magnesium boron nitride (space group P63/mmc) ([1-100] axis strained uniaxially by -1.5%) was studied in r²SCAN, where its softest optical mode frequency at q = 0 (negative if unstable) equals 52.07 cm⁻¹, its ⟨ε∞⟩ equals 3.833 and its polarization-averaged long-wavelength refractive index equals 1.958.
Within r²SCAN, K2MgGeSe4 (space group I-42m) is found to have a softest optical mode frequency at q = 0 (negative if unstable) of 78.77 cm⁻¹, a ⟨ε∞⟩ of 4.681, a polarization-averaged long-wavelength refractive index of 2.163 and a signed birefringence (nε − nω) of 0.163.
Ti3Te2 (space group I4/mmm) was studied in optPBE-vdW, where its softest optical mode frequency at q = 0 (negative if unstable) equals 57.77 cm⁻¹.
Within HSE, Nb2CuSn (space group P4/mmm) is found to have a softest optical mode frequency at q = 0 (negative if unstable) of 133.2 cm⁻¹.